DFT results

* Cr3W (No. 123), neutral boron at an interstitial site, 32 atoms/cell: r²SCAN+rVV10 (remark: doubtful) DOS near E_F (about ±0.4 eV) 0.335 states/eV per atom, spin polarisation of the electronic states near the Fermi level -28.70 %, net spin magnetic moment per cell 0.336 μB, highest spin magnetic moment among all atomic sites 2.496 μB
* PtCo8 (No. 139): LDA DOS near E_F (about ±0.4 eV) 1.215 states/eV per atom, spin polarisation of the electronic states near the Fermi level -53.89 %, highest spin magnetic moment among all atomic sites 1.671 μB